Computed values

Within PBE, Mn2IrPd (C2/m) (-1% biaxial strain in the (001) plane) is found to have a magnetization M of 0.0 μ_B/atom.